Formula  Space group  Case  Theory  Remark  Result
the reaction Mo(CH3)F5* → MoF5* + CH3* on Mo(321)  -  -  harmonic transition-state theory on RPBE//rev-vdW-DF2  further bonds break past the saddle  log10 of the forward rate constant in s⁻¹ (200 °C) 12.4; log10 of the forward rate constant in s⁻¹ (300 °C) 12.4; log10 of the forward rate constant in s⁻¹ (400 °C) 12.4; log10 of the backward rate constant in s⁻¹ (300 °C, per site at unit coverages) -4.6
gas-phase reaction SnCl3(NHMe) → SnCl3 + NHMe  -  -  a collision-limit estimate on r2SCAN-D4//PBE0-D3(BJ)  not checked against measurements  log10 of an upper bound on the high-pressure rate constant in s⁻¹ (200 °C) -7.7; log10 of an upper bound on the high-pressure rate constant in s⁻¹ (300 °C) -3.1; log10 of an upper bound on the high-pressure rate constant in s⁻¹ (400 °C) 0.2
amorphous In-Ga-Zn-O (In:Ga:Zn = 5:1:6)  -  Zn atom (bonded to 4 O; 3.58 Å from the defect) at an O vacancy holding one H (charge +1; as H on metal; the missing O was bonded to 1 In, 1 Ga and 1 Zn; nearest metals Ga at 1.8 Å, In at 2.0 Å, Zn at 2.8 Å, In at 3.4 Å and Zn at 3.7 Å)  DFT (r2SCAN)  such values missed their lab check; a learned potential made the glass  quadrupole coupling C_Q of ⁶⁷Zn 18.5 MHz; field-gradient asymmetry η 0.27
quartz (silicon(IV) oxide)  #154  Ir substitutional on Si, total magnetic moment 2 μB for q = -1 and 1 μB for q = -2  HISS  this method missed its lab check  transition level above valence band (-1/-2) 7.19 eV; transition level below conduction band (-1/-2) 1.78 eV
the gas-phase dissociation As(OMe)⁺ → As + OCH3⁺ (rearranged)  -  -  ωB97M-V//ωB97X-D3(BJ)  not checked against measurements  dissociation energy at 0 K 1.92 eV
gas-phase dissociative electron attachment e⁻ + AlH2(OtBu) → AlH(OtBu)⁻ + H  -  -  B2GP-PLYP-D3(BJ)//ωB97X-D3(BJ)  not checked against measurements  thermochemical threshold energy at 0 K 2.48 eV
isolated Ar⁰–Nb⁰ atom pair  -  ΔE = E<sub>pair</sub> − ΣE_atom, lowest electronic state identified  scalar-relativistic MP2  not checked against measurements  interaction energy (0.8 Å apart) 311.0 eV; interaction energy (0.9 Å apart) 197.8 eV; interaction energy (1 Å apart) 127.4 eV; interaction energy (1.1 Å apart) 85.42 eV; interaction energy (1.2 Å apart) 57.44 eV; interaction energy (1.3 Å apart) 38.95 eV
Gd,Ga-codoped polar orthorhombic (Pca2_1) ZrO<sub>2</sub> with Gd on 3.12% and Ga on 3.12% of the cation sites and compensating vacancies on 1.56% of the O sites  -  cell relaxed to zero stress, single Zr<sub>30</sub>GdGaO<sub>63</sub> SQS, all units switched together through Pbcm, oxygen penetrating the cation planes  r2SCAN+rVV10  this method missed its lab check; real films switch at far lower fields  intrinsic coercive field from the path's steepest slope (forward) 13.4 MV/cm; intrinsic coercive field from the path's steepest slope (backward) 12.4 MV/cm
amorphous In-Ga-Zn-O (In:Ga:Zn = 3:2:1)  -  O atom (bonded to 2 In, 1 Ga and 1 Zn; 2.64 Å from the defect) at interstitial H (charge +1; as a hydroxyl; nearest metals In at 2.4 Å, In at 2.6 Å, Ga at 2.6 Å, Ga at 2.6 Å and Zn at 2.7 Å)  DFT (r2SCAN)  not checked against measurements; a learned potential made the glass; without the cell's charged background, about 0.2 eV higher per unit of positive charge; with the core hole its sign may differ  initial-state O 1s binding-energy shift (relative to its element's mean in the defect-free film) 0.15 eV; initial-state O 1s binding-energy shift (relative to the same atom without the defect) 0.08 eV
polar orthorhombic (Pca21) Hf0.5Zr0.5O2 with Al on 12.5% of the cation sites and Ta on 12.5% of the cation sites  -  stress-free, one quasi-random Hf12Zr12Al4Ta4O64 cell, single domain, axis 1 the long one and 3 along the polarization as counted from fluorite  DFT (LDA)  not checked against measurements; uncertain, as one strain is very soft  piezoelectric constant d31 -5.1 pm/V; piezoelectric constant d32 -1.5 pm/V; piezoelectric constant d15 -3.1 pm/V; piezoelectric constant d24 15.9 pm/V
bcc columbium  -  H interstitial migration, path: the lowest for long-range travel  DFT (PBEsol)  an unconfirmed saddle; this method missed its lab check  lowest principal value of the saddle's elastic dipole less the ground state's orientation average (positive if it expands the crystal) -1.7 eV; middle principal value of the saddle's elastic dipole less the ground state's orientation average (positive if it expands the crystal) -0.3 eV; highest principal value of the saddle's elastic dipole less the ground state's orientation average (positive if it expands the crystal) 2.3 eV
tantalum monoarsenide (TaAs)  #109  free-standing wire, 0.8 nm across and running along [100],, longitudinal transport at 300 K, one 10-atom Ta<sub>5</sub>As<sub>5</sub> unit per period, from projections onto atom-centered spheres  DFT (r2SCAN)  -  share of the ballistic conductance (on the undercoordinated atoms) 83.0 %
CsCl-type ScAl  -  -  DFT (PBEsol)  not checked against measurements  squared Drude plasma energy 12.2 eV²
Ni_1 on Ta(110)  -  -  transition-state theory on PBEsol with r2SCAN+rVV10's prefactor  the same calculation in r2SCAN+rVV10 missed its lab check on barriers  rate per path of hopping in the easiest direction (25 °C) 4700 s⁻¹; rate per path of hopping in the easiest direction (100 °C) 250000 s⁻¹; rate per path of hopping in the easiest direction (250 °C) 2.3e+07 s⁻¹; rate per path of hopping in the easiest direction (400 °C) 2.8e+08 s⁻¹
a free-standing (110) film of 5 cation layers cut from α-PbO2-type (Pbcn) TiO2  -  indexed on a 4.5 × 5.5 × 4.9 Å cell, bare  PBEsol on r2SCAN+rVV10 geometries  not checked against measurements; these methods wrongly put other TiO2 phases below rutile  energy relative to the bulk rutile (P42/mnm) phase 202.5 meV per cation; energy of the crystal that it was cut from relative to the bulk rutile (P42/mnm) phase -23.0 meV per cation
Ni<sub>5</sub>Al<sub>3</sub>  #65  no deviation from stoichiometry, axial ratio b/a greater than 1  PBEsol + transition-state theory with r2SCAN vibrations  the same calculation in r2SCAN missed its lab check on diffusion in compounds; a lower path may exist  Arrhenius activation energy at 300 °C of the net-transport (not tracer) diffusivity of Ni (along b) 2.41 eV; log10 of the net-transport (not tracer) diffusivity of Ni in cm²/s at 100 °C (along b) -34.1; log10 of the net-transport (not tracer) diffusivity of Ni in cm²/s at 300 °C (along b) -22.7; log10 of the net-transport (not tracer) diffusivity of Ni in cm²/s at 400 °C (along b) -19.6
SiMe3Cl adsorbed on bare amorphous InGaZnO4  -  molecular adsorbate, areal density 0.86 nm⁻²  rev-vdW-DF2//r2SCAN+rVV10  not checked against measurements; one small patch, and a learned potential made the glass; at best metastable, as a reacted form is lower in r2SCAN+rVV10  adsorption energy (negative if bound) -1.01 eV
(0001) face of bare ruthenium  -  ordered monolayer of the phosphonic acid C8H19O3P (R-PO(OH)2 → RPO3* + H2, R = octyl), 4.54 molecules/nm², 2 per cell  rev-vdW-DF2  -  number of gauche bonds in the tails 0 per cell; mean number of bonds to the surface 3 per molecule; mean bond length from the molecule's O to the surface's Ru 2.04 Å
isolated C⁰–Mn⁰ atom pair  -  for the lowest state found, signed by the polarity of the manganese end  scalar-relativistic r2SCAN  -  dipole moment (1.4 Å apart) 2.06 D
aqueous cleavage of the Si-N bond of Si(NHSiH3)3-NH2 (a cluster model of silicon nitride) by water (helped by acetic acid)  -  extra explicit waters: 3, etchant: 1 M, mechanism: associative  ωB97M-V/C-PCM//B3LYP-D4  this method missed its lab check; in ωB97M-V/SMD it lies below a neighboring minimum, so is no barrier from that side  Gibbs energy of the second transition state relative to the separated reactants (H transfer, 25 °C) 25.6 kJ/mol; Gibbs energy of the third transition state relative to the separated reactants (Si-N breaks, 25 °C) 20.6 kJ/mol
amorphous InZnO_x (In/Zn = 1/3)  -  O atom (bonded to 2 In and 2 Zn; to 2 In and 1 Zn without the defect; 3.79 Å from the defect) at an O vacancy holding one H (charge -1; as H on metal; the missing O was bonded to 4 Zn; nearest metals Zn at 1.3 Å, Zn at 1.7 Å, Zn at 1.7 Å, Zn at 2.8 Å and In at 3.3 Å)  DFT (r2SCAN)  not checked against measurements; a learned potential made the glass; it may ionize in a larger cell; metals trap two of the electrons, and in HSE06 such forms are almost never as stable as charge +1; includes a lasting rearrangement of the glass; without the cell's charged background, about 0.2 eV higher per unit of positive charge; with the core hole its sign may differ  initial-state O 1s binding-energy shift (relative to its element's mean in the defect-free film) -0.30 eV; initial-state O 1s binding-energy shift (relative to the same atom without the defect) -0.07 eV
diamond cubic Si  Fd-3m  Ni on Si's site, charge -1, spin 1/2, about Cs symmetry, nucleus: Si with 4 Si at 2.36 Å, 5.98 Å from the atom with the most spin, mean of 2 alike  r2SCAN on HSE06 geometries  not the lowest state that a search found; the ground state is unsure  net spin on the atom (in its Voronoi cell) 0.027 electrons
an extra Al atom in hydrogenated amorphous silicon carbide (SiC:H) with 42% H  -  charge 0, mean over cells' lowest sites  DFT (r2SCAN)  the glass is a bond-switching model  net spin moment 1 μB
aqueous [VF<sub>3</sub>(H<sub>2</sub>O)<sub>3</sub>]⁻ ion  -  octahedrally coordinated, quartet spin state  ωB97M-V/SMD//B3LYP-D4 with no outer waters  -  lowest Wiberg bond order from V to F 0.30; highest Wiberg bond order from V to F 0.33; lowest Wiberg bond order from V to water 0.18; highest Wiberg bond order from V to water 0.20
amorphous Ga-Zn oxide (Ga:Zn = 1:1)  -  O atom (bonded to 2 Ga and 1 Zn; 3.21 Å from the defect) at interstitial H (charge -1; as a hydroxyl; nearest metals Ga at 2.5 Å, Ga at 2.5 Å, Zn at 2.5 Å, Zn at 2.6 Å and Zn at 2.8 Å)  HSE06 on r2SCAN geometries  such values missed their lab check; a learned potential made the glass; metals trap two of the electrons, and in HSE06 such forms are almost never as stable as charge +1  quadrupole coupling C_Q of ¹⁷O 5.88 MHz
gas-phase ion-pair formation e⁻ + TiCl2(NEt2) → TiCl(NEt2)⁺ + Cl⁻ + e⁻  -  -  r2SCAN-D4//ωB97X-D3(BJ)  not checked against measurements  thermochemical threshold energy at 0 K 7.53 eV
the gas-phase reaction Ru(C2H5)Cp(CO)2 + Si(OH)4 → Ru(OSi(OH)3)(C2H5)(CO)2 + CpH  -  second reactant: a molecular model of a silanol, in a model with no Si-H; surface modeled: silica  ωB97X-V  the new group bends back onto the metal, which a surface may not allow  Ru-O distance (new bond in the first product) 2.05 Å; Ru-O Mayer bond order (new bond in the first product) 0.49; Hirshfeld charge on the Ru in the first product 0.42 e
OH-terminated 4H-SiC(0001) (one OH per surface Si atom)  -  reaction O-H* + Hf(NMe2)4 → O-Hf(NMe2)3* + HNMe2 (with further changes of bonds; Hf(NMe2)4 = tetrakis(dimethylamido)hafnium), simulation cell cross-section 0.98 nm²  HSE06-D3(BJ)//r2SCAN+rVV10  not checked against measurements; includes a surface proton's move; on the hexagonally stacked one of this polytype's two terraces  reaction energy (from the separated reactants to the separated products, with the surface annealed) -3.15 eV
gas-phase dissociative electron attachment e⁻ + Hf(NMe2)2(OH) → Hf(NMe2)2⁻ + OH  -  -  B2GP-PLYP-D3(BJ)//ωB97X-D3(BJ)  not checked against measurements  thermochemical threshold energy at 0 K 5.50 eV
hafnium zirconate (HfZrO<sub>4</sub>)  #7  Si substitutional on Hf, polar orthorhombic phase, Hf and Zr in alternate (001) planes, charge -1, spin 1/2, about C1 symmetry, nucleus: Zr with 7 O at 2.09 to 2.29 Å, 3.34 Å from the atom with the most spin  PBEsol on HSE06 geometries  the isotropic part is numerically unsure by about 3 MHz; the isotropic part lacks core polarization  isotropic ⁹¹Zr hyperfine coupling a -8.22 MHz
SiO<sub>2</sub>/4H-SiC(11-20) interface  -  added C atom (bonded to 1 O at 1.20 Å, 1 C at 1.53 Å and 1 Si at 1.92 Å; 0.8 Å into the amorphous SiO2 from the interface) at interstitial C (charge 0; 0.8 Å into the amorphous SiO2 from the interface) in a stack  hybrid DFT (HSE06)  one small model of the interface; atoms move off their sites  intrinsic-atomic-orbital (IAO) charge of C (ground state) 0.10 e
a-HfO<sub>2</sub> with an OH site density of 6.7 sites/nm²  -  (cyclopentadienyl)tris(dimethylamido)hafnium adsorbed on a full inhibitor layer of benzenethiol (bound by PhSH + OH* → C6H5S* + H2O; 4.2 per nm²), less one molecule per cell,, simulation cell cross-section 1.19 nm²  HSE06-D3(BJ)//r2SCAN+rVV10  not checked against measurements; one patch of a glass that a learned potential made  molecular adsorption energy (negative if bound) -0.96 eV